formula & symmetry & functional & formation energy [eV/atom] \\
\hline
Li$_{3}$PaTe$_{6}$Ti$_{2}$ & C2/m, monoclinic & r2SCAN+rVV10 & -1.0 \\
Sc4MgRu3 & P4/mmm & DFT (r2SCAN) & -0.5 \\
Ag$_{3}$BaF$_{6}$ & Cmmm, orthorhombic & DFT (r2SCAN) & -2.1 \\
Ir$_{12}$Sc$_{2}$Si$_{7}$ & P$\bar{6}$, hexagonal & DFT (r2SCAN) & -0.9 \\
Ca$_{2}$F$_{8}$SrZn & P2/m, monoclinic & DFT (r2SCAN) & -3.8 \\
EuLaLiS$_{3}$ & C2/m, monoclinic & DFT (r2SCAN) & -2.2 \\
Au$_{2}$CuHf$_{2}$ScZn$_{3}$ & Amm2, orthorhombic & DFT (r2SCAN) & -0.5 \\
C$_{32}$H$_{26}$N$_{2}$O$_{4}$ & P$\bar{1}$, triclinic & r2SCAN+rVV10 & -0.2 \\
CuPd$_{2}$ & I4/mmm, tetragonal & DFT (r2SCAN) & -0.1 \\
Cu$_{4}$Si$_{3}$Th & P4/mmm, tetragonal & DFT (r2SCAN) & -0.4 \\
Zr2As & Pnma & DFT (r2SCAN) & -1.0 \\
CsI$_{8}$K$_{4}$Rb$_{3}$ & R$\bar{3}$m, rhombohedral & r2SCAN+rVV10 & -1.7 \\
Ag$_{2}$Cl$_{8}$Sb & C2/m, monoclinic & r2SCAN+rVV10 & -0.7 \\
Bi$_{2}$La$_{4}$Sb & I$\bar{4}$2d, tetragonal & r2SCAN+rVV10 & -1.2 \\
NaO$_{8}$Se$_{2}$Tl$_{3}$ & P$\bar{3}$m1, trigonal & DFT (r2SCAN) & -1.1 \\
As$_{3}$AuSn$_{4}$ & R3m, rhombohedral & r2SCAN+rVV10 & 0.0 \\
BiCoVO5 & P-1 & r2SCAN+U & -1.9 \\
Ag$_{3}$F$_{6}$Mn & P2$_{1}$/c, monoclinic & r2SCAN+U & -1.8 \\
ordered Hf$_{0.2}$Zr$_{0.8}$Ru & P4/mmm, tetragonal & DFT (r2SCAN) & -0.7 \\
FeP2O7 & Cc & r2SCAN+U & -2.0 \\
MnPdIrO6 & P-31c & r2SCAN+U & -1.0 \\
C18H16 & P21/c & r2SCAN+rVV10 & 0.0 \\
AtNiO$_{6}$Tl & P312, trigonal & r2SCAN+U & -0.6 \\
La$_{2}$Ni$_{15}$Rh$_{2}$ & R$\bar{3}$m, rhombohedral & DFT (r2SCAN) & -0.1 \\
SrAu & P21/m & DFT (r2SCAN) & -0.8 \\
Li$_{2}$Mn$_{2}$O$_{11}$Si$_{4}$ & P$\bar{1}$, triclinic & r2SCAN+U & -2.8 \\
Ag$_{2}$ScSn & P4/mmm, tetragonal & DFT (r2SCAN) & -0.3 \\
Ge$_{2}$Ni$_{6}$Sb & P$\bar{6}$2m, hexagonal & DFT (r2SCAN) & -0.1 \\
Rb3GdP2S8 & P21 & r2SCAN+rVV10 & -1.3 \\
Ca3Fe4Si4 & I-43m & DFT (r2SCAN) & -0.3 \\
C$_{6}$H$_{18}$O$_{6}$P$_{3}$RuS$_{6}$ & C2/c, monoclinic & r2SCAN+rVV10 & -0.5 \\
LaMgPt$_{2}$Sc & I$\bar{4}$m2, tetragonal & DFT (r2SCAN) & -1.1 \\